Computed values

Crystal & Space group & System & Functional & Result \\
\hline
orthorhombic W$_{2}$CoNi & Pmmm & - & DFT-PBEsol & lattice constant a 2.645 Å; lattice constant b 3.680 Å; lattice constant c 5.277 Å; density 15.69 g/cm³; mean distance to the nearest neighbour 2.617 Å; mean distance from W to its 12 nearest neighbours 2.629 Å \\
trigonal PtSeTe(11-20) slab & P3m1 & film thickness 7.8 Å & DFT-PBEsol & mean distance to the nearest neighbour 2.510 Å; distance between the film's outermost nuclei 5.998 Å; shortest distance between two atoms 2.420 Å \\
FeB-type TiSi(001) slab & Pnma & film thickness 7.5 Å & PBE+D2 & density of states within about 0.2 eV of the Fermi level 1.072 states/eV per atom \\
EuCd2As2 & P-3m1 & - & DFT-PBE & formation energy -0.63 eV/atom \\